At the r2SCAN level, Ce$_3$Al in Pm$\bar{3}$m, no. 221 shows a nearest neighbours (Ce–Al) of 3.35 Å and a nearest neighbours (Ce–Ce) of 3.35 Å.
At the r2SCAN+rVV10 level, Sr$_{12}$As$_5$N$_2$ in C2/m, no. 12 shows a nearest neighbours (Sr–N) of 2.60 Å and a nearest neighbours (Sr–As) of 3.12 Å.
At the r2SCAN level, BaIn$_4$Sn$_2$ in P4$_2$/mnm, no. 136 shows a nearest neighbours (In–Sn) of 3.04 Å and a nearest neighbours (Ba–Sn) of 3.71 Å.
According to r2SCAN+rVV10, Sn3Te2I2 in C2/m has a nearest neighbours (Sn–Te) of 2.99 Å and a nearest neighbours (Sn–I) of 3.14 Å.